Simulation summary

AlN (aluminum nitride), Hf–Zr defect pair (Hf_Al–Zr_Al), charge 0, spin 1, about Cs symmetry, nucleus: Al with 4 N at 1.85 to 1.89 Å, 3.23 Å from the atom with the most spin, mean of 2 alike
functional: HSE
remark: the ground state is unsure
quadrupole coupling eQVzz/h of ²⁷Al: 2.50 MHz
field-gradient asymmetry η: 0.82
net spin on the atom (in its Voronoi cell): 0.009 electrons
net s spin on the atom (in its PAW sphere): 0.003 electrons
net p spin on the atom (in its PAW sphere): 0.003 electrons
net d spin on the atom (in its PAW sphere): 0.001 electrons

Al (aluminum) [No. 225], Al-site Ni impurity at the 60° dislocation (b = 1/2⟨110⟩), Burgers vector 1/2⟨110⟩, line along ⟨110⟩, glide plane (111), one defect per 8.5 Å of line
functional: r2SCAN on PBEsol geometries
remark: this method missed its lab check
binding energy to the dislocation (positive if they attract): 0.34 eV

Ta2AlC [P63/mmc], added Nb atom, having taken the site of one Al, which it pushed off
functional: r²SCAN
magnetic moment of Nb: 0 μB
relaxation volume: 17.2 Å³
shortest Nb-Al distance: 2.81 Å
shortest Nb-Ta distance: 2.90 Å

out-of-plane pair of neighboring C_Se substitutions in unsupported monolayer 2H-WSe2
functional: r2SCAN+rVV10
remark: not checked against measurements
formation energy when neutral (from graphite and solid Se): 6.00 eV

monoclinic HfO2 [P21/c], Sc on Hf's site next to Ta on Hf's site, charge 0, atom: Sc with 7 O at 2.05 to 2.30 Å, part of the defect
functional: PBEsol ΔSCF on r2SCAN geometries
remark: such values missed their lab check, which had only other elements
core-level Sc 2p binding-energy shift (relative to Sc on Hf's site at charge -1): 0.30 eV

gas-phase protolysis NbH3Cp2 + CH3OH → NbH3(CH3O)Cp + CpH
functional: ωB97X-D3(BJ)
Nb-O distance (new bond in the first product): 1.86 Å
Nb-O Mayer bond order (new bond in the first product): 0.98
Hirshfeld charge on the Nb in the first product: 0.55 e
H-C distance (new bond in the second product): 1.11 Å
H-C Mayer bond order (new bond in the second product): 0.92

β-gallium oxide, Ga-site Mo (Mo_Ga), charge +1, spin 1, on the Ga site with 6 O at a mean 2.00 Å, about C1 symmetry, nucleus: Ga with 4 O at 1.83 to 1.85 Å, 3.38 Å from the atom with the most spin
functional: DD-PBE0 on HSE06 geometries
quadrupole coupling eQVzz/h of ⁶⁹Ga: 15.2 MHz
net spin on the atom (in its Voronoi cell): 0.006 electrons

ZrBr4* + H* → ZrBr3* + HBr* on the Si-terminated (021) surface of ZrSi2, indexed with axes c < a < b
functional: optB88-vdW//rev-vdW-DF2
remark: this method puts whole depositions too far uphill
reaction energy (each species adsorbed separately): 1.23 eV

short-circuited IrO2(100)/Pca2_1-Hf0.5Zr0.5O2(001)/IrO2(100) heterostructure with each electrode terminated by its O plane, 8 cation planes thick, ordered alloy, rutile IrO2 strained to fit the film, abrupt single-domain model, polarization counted from cubic fluorite, with 1 O added for each outermost cation at its top interface, at the top electrode
functional: PBEsol with a finer k-mesh on r2SCAN+rVV10 geometries
remark: the same calculation in r2SCAN+rVV10 missed its lab check; carriers spilled into the film in r2SCAN+rVV10, so barriers and fields reflect a pinned band edge, not the interface; includes any change in the interface's bonding
change in the electron barrier on polarization switching (pointing away from the electrode minus toward it): -1.16 eV

Y_i in amorphous Ta50N32O18, relaxed from the largest voids, mean over sites
functional: RPBE on r2SCAN geometries
remark: the same calculation in r2SCAN missed its lab check; a learned potential made the glass; other atoms move most in some hops; single hops understate the barrier to diffusion
barrier of the easiest single hop: 1.65 eV
solution energy at the easiest hop's saddle (against bulk Y): -0.06 eV

Ti (titanium) [No. 194], free-standing (0001) slab, 0.93 nm thick,, 4 atomic layers, 300 K, current along [1-100]
functional: RPBE on rescaled r2SCAN geometries
remark: not checked against measurements; the relaxation wasn't fully converged; functionals differ widely on its moments
ballistic conductance per width (Fermi level shifted by -0.2 eV): 6.44 G₀/nm
ballistic conductance per width (Fermi level shifted by -0.1 eV): 6.73 G₀/nm
ballistic conductance per width (Fermi level shifted by +0.1 eV): 11.4 G₀/nm
ballistic conductance per width (Fermi level shifted by +0.2 eV): 11.8 G₀/nm

Ge (germanium), N–O defect pair (N_Ge–O_i), at the measured lattice, charge +1, Cs symmetry, local vibrational mode: the 4th highest of 5, shared by the defect's O and N
functional: r²SCAN
isotope shift of the harmonic wavenumber (¹⁸O in place of ¹⁶O at the defect's O): -4.0 cm-1
isotope shift of the harmonic wavenumber (¹⁵N in place of ¹⁴N at the defect's N): -9.1 cm-1

amorphous ternary oxide containing indium and gallium in a mole ratio of 2 to 1, Ga atom (bonded to 4 O; to 5 O without the defect; 3.01 Å from the defect) at an O vacancy holding two H (charge +2; as one H on metal and a hydroxyl; the missing O was bonded to 2 In and 2 Ga; nearest metals Ga at 1.9 Å, In at 2.2 Å, In at 2.3 Å, Ga at 3.3 Å and Ga at 3.5 Å)
functional: LAK on r2SCAN geometries
remark: such values missed their lab check; a learned potential made the glass
quadrupole coupling C_Q of ⁷¹Ga: -14.7 MHz

amorphous ternary oxide containing gallium and zinc in a mole ratio of 5 to 1, O atom (bonded to 3 Ga at 1.87 to 1.94 Å), defect-free, quenched sample 7
functional: r2SCAN with semicore states
remark: such values missed their lab check; a learned potential made the glass
quadrupole coupling C_Q of ¹⁷O: 4.91 MHz

α-quartz SiO2 [P3221], Sn on Si's site next to interstitial Na, charge 0, spin 1/2, about C1 symmetry, nucleus: O with 1 Si at 1.59 Å, 1 Sn at 2.03 Å and 1 Na at 2.19 Å, 2.03 Å from the atom with the most spin
functional: r2SCAN on HSE06 geometries
remark: in a test radical the isotropic part was over 25% off the all-electron value
isotropic ¹⁷O hyperfine coupling a: -22.4 MHz
axial ¹⁷O hyperfine coupling b (A∥ = a + 2b): -4.37 MHz

hydroxylated alpha-Al2O3 (0001) carrying 15.3 × 10¹⁴ bridging OH/cm², band of the O-H stretch of hydrogen-bonded OH bonded to two Al (one mode per cell) at the reacting site before the step Ru(chd)(CO)3 → Ru(chd)(CO)2* + CO (chd = 1,3-cyclohexadiene), 1.4 nm² cell
functional: rev-vdW-DF2
mean length of the stretching bonds: 0.986 Å